| Compound | System | Theory | Remark | Single stable charge state over the full range of EF in the Ge gap [e] |
|---|---|---|---|---|
| normal near-interfacial Ge-Ge bond in a nitrided-GeO2-on-Ge structure ((001) orientation) | 1.1 angstroms inside the germanium from interface 2 | HISS | one site in one model; shallow levels aren't counted | 0.00 |